Simulation summary

Formula & Symmetry & Theory & Result & experiment \\
\hline
LaMoO5 & P-1 & r2SCAN & density 5.69 g/cm³; energy above competing phases 78 meV/atom; cohesive energy 6.01 eV/atom & - \\
In19As14Te7 & P31m & r2SCAN & density 5.50 g/cm³; energy above competing phases 41 meV/atom; cohesive energy 2.91 eV/atom; states at Fermi level 0.13 per eV per atom & - \\
ZnIn2SiP4 & I-42m & r2SCAN+rVV10 & density 4.22 g/cm³; cohesive energy 3.59 eV/atom & - \\
KNaAgSbS4 & I-4 & r2SCAN+rVV10 & density 3.40 g/cm³; energy above competing phases 10 meV/atom; cohesive energy 3.28 eV/atom & - \\
CoVO4 & Cc & r2SCAN+U & density 5.16 g/cm³; energy above competing phases 68 meV/atom & - \\
Ti3H5O & P-3m1 & r2SCAN & density 3.90 g/cm³; energy above competing phases 37 meV/atom; cohesive energy 4.15 eV/atom; states at Fermi level 0.29 per eV per atom & - \\
CsK2Sc9Te12 & P-31m & r2SCAN+rVV10 & density 5.04 g/cm³; energy above competing phases 13 meV/atom; cohesive energy 4.35 eV/atom; states at Fermi level 0.38 per eV per atom & - \\
MgZnS2 & Pna2_1 & r2SCAN & density 3.02 g/cm³; energy above competing phases 23 meV/atom; cohesive energy 3.58 eV/atom & - \\
Ca2HgAl & Fm-3m & r2SCAN & density 4.86 g/cm³; energy above competing phases 62 meV/atom; cohesive energy 2.45 eV/atom; states at Fermi level 0.55 per eV per atom & - \\
Sc6VTe7I7 & R32 & r2SCAN+D4 & density 4.77 g/cm³; energy above competing phases 69 meV/atom & - \\
BaYCuTe3 & Cmcm & r2SCAN+rVV10 & density 6.03 g/cm³; energy above competing phases -35 meV/atom; cohesive energy 4.52 eV/atom & - \\
FrMgSb & Pnma & r2SCAN & density 4.49 g/cm³; energy above competing phases 114 meV/atom & - \\
Ba6Ti3Te2O18 & Immm & r2SCAN & density 6.19 g/cm³; energy above competing phases 34 meV/atom; cohesive energy 5.60 eV/atom & - \\
Ba12Sr4Ca7GeMo8O48 & Cm & HSE06 & density 5.54 g/cm³; energy above competing phases 40 meV/atom & - \\
NbPt3 & I4/mmm & r2SCAN & density 18.01 g/cm³; energy above competing phases 15 meV/atom; cohesive energy 6.58 eV/atom; states at Fermi level 0.49 per eV per atom & - \\
Ba4Ag2O & P2_1/m & r2SCAN & density 4.66 g/cm³; energy above competing phases 44 meV/atom; cohesive energy 3.29 eV/atom; states at Fermi level 0.50 per eV per atom & - \\
Na2HfP2 & P-3m1 & r2SCAN & density 4.54 g/cm³; energy above competing phases 115 meV/atom; cohesive energy 3.83 eV/atom & - \\
Tl6Cd2Br3Cl7 & Cm & r2SCAN+rVV10 & density 6.19 g/cm³; cohesive energy 2.86 eV/atom & - \\
GaTe & P-3m1 & r2SCAN+rVV10 & density 5.38 g/cm³; energy above competing phases 9 meV/atom; cohesive energy 3.18 eV/atom & GaTe (monoclinic, C2/m): density = 5.44 g/cm³ \\
Ba2CaH6 & P-3m1 & r2SCAN+rVV10 & density 3.72 g/cm³; energy above competing phases 45 meV/atom; cohesive energy 2.92 eV/atom & - \\
LiBiSe2 & R-3m & r2SCAN & density 6.39 g/cm³; energy above competing phases -16 meV/atom; cohesive energy 3.05 eV/atom & - \\
IrPt5Ge3 & I-4m2 & r2SCAN & density 15.67 g/cm³; energy above competing phases 10 meV/atom; cohesive energy 5.61 eV/atom; states at Fermi level 0.27 per eV per atom & - \\
AlV2O4 & R-3m & r2SCAN & density 4.57 g/cm³; energy above competing phases -45 meV/atom; cohesive energy 6.30 eV/atom; states at Fermi level 0.09 per eV per atom & - \\
Zr3Ir & Pm-3n & r2SCAN & density 9.80 g/cm³; cohesive energy 6.52 eV/atom; states at Fermi level 1.195 per eV per atom & - \\